DFT results

According to rVV10, Mn2Ir4InAl (P4/mmm) has a min. optical phonon freq. at Γ (imag. as negative) of 83.26 cm⁻¹. At the PET-OMat-S (machine-learned potential) level, tetragonal La2Ni2SnSiAs2 (P4mm, no. 99) shows a min. optical phonon freq. at Γ (imag. as negative) of 45.75 cm⁻¹. At the HSE06 level, tetragonal Nb2VMo (P4/mmm, no. 123) shows a min. optical phonon freq. at Γ (imag. as negative) of 96.55 cm⁻¹. At the SevenNet-l3i5+D3(BJ) (machine-learned potential) level, Rb5RhTeO2 (P4/mmm) shows a min. optical phonon freq. at Γ (imag. as negative) of 31.70 cm⁻¹. At the PET-OMat-S (machine-learned potential) level, Sr2UMgO6 (Fm-3m) shows a min. optical phonon freq. at Γ (imag. as negative) of -163.8 cm⁻¹. According to HSEsol, cubic TiIn7 (Fm-3m, no. 225) has a min. optical phonon freq. at Γ (imag. as negative) of 35.10 cm⁻¹. At the PET-OMat-S (machine-learned potential) level, SrPdNiSi5 (Imm2) shows a min. optical phonon freq. at Γ (imag. as negative) of -90.88 cm⁻¹. At the PET-OMAD-S (machine-learned potential) level, monoclinic Ag2Au6BiSb (C2, no. 5) shows a min. optical phonon freq. at Γ (imag. as negative) of 31.78 cm⁻¹. At the PET-MAD-S 1.6 (machine-learned potential) level, hexagonal InCuAl2O4 (P-6m2, no. 187) (ε = -2.25% along [11-20], all other strain components zero) shows a min. optical phonon freq. at Γ (imag. as negative) of 63.63 cm⁻¹. According to EAM (force field), triclinic Ta2Mo8AlNi (P-1, no. 2) has a min. optical phonon freq. at Γ (imag. as negative) of 98.35 cm⁻¹. At the PET-OMAD-S (machine-learned potential) level, Tl2CaPbBr6 (Fm-3m) shows a min. optical phonon freq. at Γ (imag. as negative) of -52.30 cm⁻¹. At the PET-OMat-S (machine-learned potential) level, rhombohedral Nb5CN4 (R-3m, no. 166) shows a min. optical phonon freq. at Γ (imag. as negative) of 78.92 cm⁻¹. At the PET-MAD-S 1.6 (machine-learned potential) level, NbTiCSi (R3m) shows a min. optical phonon freq. at Γ (imag. as negative) of 202.1 cm⁻¹. According to MACE-MPA-0 (machine-learned potential), monoclinic Ni6Cu2SnPb11 (Pm, no. 6) has a min. optical phonon freq. at Γ (imag. as negative) of 35.62 cm⁻¹. At the PBEsol level, inverse perovskite lithium strontium hydride shows a min. optical phonon freq. at Γ (imag. as negative) of 297.2 cm⁻¹, a mean clamped-ion dielectric constant of 4.989, an orientationally averaged refractive index in the long-wavelength limit of 2.234 and an extraordinary minus ordinary refractive index of 0.000. According to PBEsol, hexagonal CoNi7 (P-6m2, no. 187) has a min. optical phonon freq. at Γ (imag. as negative) of 140.6 cm⁻¹. According to PET-OMat-S (machine-learned potential), hexagonal Pd6Ge2Si (P-62m, no. 189) has a min. optical phonon freq. at Γ (imag. as negative) of 57.70 cm⁻¹. At the PET-MAD-S 1.6 (machine-learned potential) level, trigonal NbTa2SiC4 (P3m1, no. 156) shows a min. optical phonon freq. at Γ (imag. as negative) of 73.59 cm⁻¹. According to PBEsol, cubic RhPtAgAl (F-43m, no. 216) has a min. optical phonon freq. at Γ (imag. as negative) of 114.9 cm⁻¹. According to MACE-MPA-0 (machine-learned potential), tetragonal Ag2LiSbTe4 (I-42m, no. 121) has a min. optical phonon freq. at Γ (imag. as negative) of 30.97 cm⁻¹. According to PBEsol, orthorhombic BaZnInGa2 (Imm2, no. 44) has a min. optical phonon freq. at Γ (imag. as negative) of 67.91 cm⁻¹. At the PET-OMat-S (machine-learned potential) level, trigonal La6Pt2Au (P-31m, no. 162) shows a min. optical phonon freq. at Γ (imag. as negative) of 31.39 cm⁻¹. According to PBEsol, cubic In2Ge (Fm-3m, no. 225) has a min. optical phonon freq. at Γ (imag. as negative) of 101.6 cm⁻¹. According to PBEsol, monoclinic NiAu2 (C2/m, no. 12) has a min. optical phonon freq. at Γ (imag. as negative) of 68.89 cm⁻¹. At the PBEsol level, Rh7Si (Fm-3m) shows a min. optical phonon freq. at Γ (imag. as negative) of 41.06 cm⁻¹. At the SevenNet-0 (machine-learned potential) level, trigonal Co2Cu4Al9 (P-3m1, no. 164) shows a min. optical phonon freq. at Γ (imag. as negative) of 53.73 cm⁻¹. At the SevenNet-0 (machine-learned potential) level, tetragonal Li2BaNb2O7 (I4/mmm, no. 139) shows a min. optical phonon freq. at Γ (imag. as negative) of -89.07 cm⁻¹. At the PBEsol level, rhombohedral CoSnH6 (R-3, no. 148) shows a min. optical phonon freq. at Γ (imag. as negative) of -124.4 cm⁻¹. At the r2SCAN+D3(BJ) level, monoclinic C4H4I2ZnN2 (C2/c, no. 15) shows a min. optical phonon freq. at Γ (imag. as negative) of 29.11 cm⁻¹, a mean clamped-ion dielectric constant of 3.976 and an orientationally averaged refractive index in the long-wavelength limit of 1.994. At the optB88-vdW level, cubic LiHfRhPb (F-43m, no. 216) shows a min. optical phonon freq. at Γ (imag. as negative) of 121.4 cm⁻¹. According to PET-OMat-S+D3(BJ) (machine-learned potential), tetragonal mercury(I) fluoride (I4/mmm, no. 139) has a min. optical phonon freq. at Γ (imag. as negative) of 39.90 cm⁻¹. At the r2SCAN level, double perovskite barium manganese tungstate (remark: not the ground state) shows a min. optical phonon freq. at Γ (imag. as negative) of 89.75 cm⁻¹.